VO2(M1) (P21/c) (temperature: 300) was studied in Boltzmann equation in r²SCAN+U, where its mean relative phonon linewidth at room temperature (BTE, r2SCAN+U) equals 4.14 % and its coherence fraction κ_C/κ_L at room temperature (r2SCAN+U, BTE) equals 18.56 %.
Within Boltzmann equation in r²SCAN+U, dinickel orthosilicate (Ni₂SiO₄) (No. 227) (temperature: 300, grain: 20) is found to have a mean relative phonon linewidth at room temperature (BTE, r2SCAN+U) of 0.98 % and a coherence fraction κ_C/κ_L at room temperature (r2SCAN+U, BTE) of 1.62 %.
Within Boltzmann equation in r²SCAN+U, FeAl(BO3)2 (R-3) (temperature: 300, grain: 20) is found to have a mean relative phonon linewidth at room temperature (BTE, r2SCAN+U) of 0.78 % and a coherence fraction κ_C/κ_L at room temperature (r2SCAN+U, BTE) of 1.44 %.
Within Boltzmann equation in r²SCAN+U, Mg₃NiO₄ (No. 221) (temperature: 300, grain: 20) is found to have a mean relative phonon linewidth at room temperature (BTE, r2SCAN+U) of 0.87 % and a coherence fraction κ_C/κ_L at room temperature (r2SCAN+U, BTE) of 1.61 %.
Within Boltzmann equation in r²SCAN+U, Ge2WO6 (P42/mnm) (temperature: 300) is found to have a mean relative phonon linewidth at room temperature (BTE, r2SCAN+U) of 1.35 % and a coherence fraction κ_C/κ_L at room temperature (r2SCAN+U, BTE) of 3.51 %.
WBO₃ (No. 167) (temperature: 300) was studied in Boltzmann equation in r²SCAN+U, where its mean relative phonon linewidth at room temperature (BTE, r2SCAN+U) equals 0.61 % and its coherence fraction κ_C/κ_L at room temperature (r2SCAN+U, BTE) equals 0.88 %.
CuZn₄O₅ (No. 82) (temperature: 300) was studied in Boltzmann equation in r²SCAN+U, where its mean relative phonon linewidth at room temperature (BTE, r2SCAN+U) equals 4.10 % and its coherence fraction κ_C/κ_L at room temperature (r2SCAN+U, BTE) equals 9.00 %.
Within Boltzmann equation in r²SCAN+U, Rh₃VO₆ (No. 146) (temperature: 300) is found to have a mean relative phonon linewidth at room temperature (BTE, r2SCAN+U) of 0.61 % and a coherence fraction κ_C/κ_L at room temperature (r2SCAN+U, BTE) of 0.35 %.
paramelaconite (Cu₄O₃) (temperature: 300) was studied in Boltzmann equation in r²SCAN+U, where its mean relative phonon linewidth at room temperature (BTE, r2SCAN+U) equals 1.03 % and its coherence fraction κ_C/κ_L at room temperature (r2SCAN+U, BTE) equals 2.77 %.
Within Boltzmann equation in r²SCAN+U, Cu₂NiSiO₄ (No. 10) (temperature: 300) is found to have a mean relative phonon linewidth at room temperature (BTE, r2SCAN+U) of 1.33 % and a coherence fraction κ_C/κ_L at room temperature (r2SCAN+U, BTE) of 0.83 %.
Within Boltzmann equation in r²SCAN+U, TlCuO (No. 119) (temperature: 300) is found to have a mean relative phonon linewidth at room temperature (BTE, r2SCAN+U) of 8.78 %.
Within Boltzmann equation in r²SCAN+U, Mg₄VO₅ (No. 166) (temperature: 300) is found to have a mean relative phonon linewidth at room temperature (BTE, r2SCAN+U) of 0.68 % and a coherence fraction κ_C/κ_L at room temperature (r2SCAN+U, BTE) of 1.93 %.
VBO₄ (No. 82) (temperature: 300) was studied in Boltzmann equation in r²SCAN+U, where its mean relative phonon linewidth at room temperature (BTE, r2SCAN+U) equals 10.46 %.
Within Boltzmann equation in r²SCAN+U, Zn₃MnO₄ (No. 31) (temperature: 300) is found to have a mean relative phonon linewidth at room temperature (BTE, r2SCAN+U) of 0.89 % and a coherence fraction κ_C/κ_L at room temperature (r2SCAN+U, BTE) of 1.60 %.